Simulation summary

Task: estimate the HISS result for Pd at the Hf position in monoclinic HfO2 (P21/c) (total magnetization (μB): 0 for q = 0, 1 for q = -1) (remark: from an extrapolated curve; such barriers missed their lab check, and real ones can be far lower).
Answer: classical capture barrier from the configuration-coordinate curves (electron capture at charge 0) 1.30 eV

Q: What does HSE06 hybrid DFT give for Cd on Ga's site in wurtzite GaN (P63mc) (net spin 1 μB at charge 0 and 0 μB at charge -1) (remark: from an extrapolated curve; such barriers missed their lab check, and real ones can be far lower)?
A: The classical capture barrier from the configuration-coordinate curves (hole capture at charge -1) is 0.02 eV and the Marcus capture barrier (hole capture at charge -1) is 0.01 eV.

Task: estimate the HSE06 hybrid DFT result for interstitial Ir in β-Si3N4 (P63/m) (net spin 1 μB at charge 0 and 0 μB at charge -1) (remark: the carrier changes its orbital on the way; such barriers missed their lab check, and real ones can be far lower).
Answer: classical capture barrier from the configuration-coordinate curves (electron capture at charge 0) 0.52 eV, Marcus capture barrier (electron capture at charge 0) 0.18 eV and Marcus capture barrier (hole capture at charge -1) 0.57 eV

Task: estimate the r2SCAN meta-GGA result for Cr on Si's site in α-quartz SiO2 (P3221) (net spin 3 μB at charge -1 and 4 μB at charge -2, in a metastable form at charge -2) (remark: one charge would lose its carrier to a band; such barriers missed their lab check, and real ones can be far lower).
Answer: classical capture barrier from the configuration-coordinate curves (electron capture at charge -1) 0.37 eV

Q: What does r2SCAN meta-GGA give for substitutional Te neighboring substitutional Au in Si (total magnetization (μB): 1 for q = 0, 0 for q = -1) (remark: the carrier changes its orbital on the way; such barriers missed their lab check, and real ones can be far lower)?
A: The classical capture barrier from the configuration-coordinate curves (electron capture at charge 0) is 0.01 eV, the Marcus capture barrier (electron capture at charge 0) is 0.01 eV and the Marcus capture barrier (hole capture at charge -1) is 0.82 eV.

Q: What does HISS give for Hg on Ga's site in β-Ga2O3 (C2/m) (on the Ga site with 6 O neighbours at a mean 2.00 Å, net spin 1 μB at charge 0 and 0 μB at charge -1) (remark: such barriers missed their lab check, and real ones can be far lower)?
A: The classical capture barrier from the configuration-coordinate curves (electron capture at charge 0) is 0.89 eV and the Marcus capture barrier (electron capture at charge 0) is 1.04 eV.

Q: What does HISS give for a C vacancy neighboring Cl at the C position in 4H-SiC (both defect sites at hexagonal (h) C positions, net magnetization 1 μB in charge state 0 and 0 μB in charge state -1) (remark: such barriers missed their lab check, and real ones can be far lower)?
A: The classical capture barrier from the configuration-coordinate curves (electron capture at charge 0) is 0.00 eV and the Marcus capture barrier (electron capture at charge 0) is 0.01 eV.

Q: What does HISS give for an In vacancy in InGaZnO4 (P2/m) (with an ordered cation distribution, In sublattice site surrounded by 6 O at 2.19 Å on average, net spin moment 2 μB when the charge is -1 and 1 μB when it is -2) (remark: one charge is never the lowest (negative U); from an extrapolated curve; such barriers missed their lab check, and real ones can be far lower)?
A: The classical capture barrier from the configuration-coordinate curves (hole capture at charge -2) is 0.09 eV.

Q: What does HISS give for Ge at the N position in AlN (total magnetization (μB): 2 for q = +3, 3 for q = +2) (remark: one charge is never the lowest (negative U); a lower electronic state was found; one vibration describes it poorly; such barriers missed their lab check, and real ones can be far lower)?
A: The classical capture barrier from the configuration-coordinate curves (hole capture at charge +2) is 0.03 eV.

Task: estimate the r2SCAN meta-GGA result for a Zr vacancy in m-ZrO2 (total magnetization (μB): 0 for q = 0, 1 for q = -1) (remark: a lower electronic state was found; one vibration describes it poorly; the host also self-traps holes; such barriers missed their lab check, and real ones can be far lower).
Answer: classical capture barrier from the configuration-coordinate curves (hole capture at charge -1) 0.11 eV